Simulation summary

Q: What does Boltzmann equation in r²SCAN+U give for Cs2Ni2W3O12 [P213, No. 198] (temperature: 200)?
A: The mean phonon Γ/ω at 200 K (r2SCAN+U BTE) is 3.80 % and the relative contribution of phonon coherences to the lattice thermal conductivity at 200 K (BTE, r2SCAN+U) is 46.56 %.